When Al2PBi (space group R3m) is calculated with r²SCAN, the volume is 26 A^3/atom.